Formula & Case & Functional & Remark & Core-level Si 2p3/2 binding energy (from the vacuum level of the adsorbate-free surface, calibrated to one measured line) [eV] & Core-level Si 2p3/2 binding-energy shift (relative to the substrate's own line) [eV] \\
\hline
Si(100)-2×1 surface saturated with H–Si–Si–OH dimers, all oriented the same way within a row & surface Si atom (bonded to 2 Si, and to N and F of the adsorbate; 2.9 Å below the adsorbate-free surface's top heavy atom) beside reacted NF3 (split into N (on Si) and 3 × F (on Si)), θ = 0.85 nm⁻² & PBEsol ΔSCF on r2SCAN+rVV10 geometries & other products may be lower & 105.70 & 1.99 \\